DFT results

Within HSE06, a (110)-oriented surface of CdCN₂ (I4̄2d) (6.9 Å film) is found to have an electron affinity of 2.92 eV.